Simulation summary

* clean In₂O₃(111) (bixbyite, space group Ia-3): r2SCAN on r2SCAN+rVV10 geometries electronic dielectric constant (in the middle of a thin slab, along its normal) 4.5